Computed values

## InZn₂CuSr (space group Imm2, No. 44)
GGA-PBEsol results
volume: 20.5 Å³/atom

## ZrGa2-type Al₂Ti, applied [100]–[001] shear of +4.5%
r²SCAN results
remark: without LO-TO splitting
highest phonon wavenumber at q = 0 (without LO–TO splitting): 383 cm⁻¹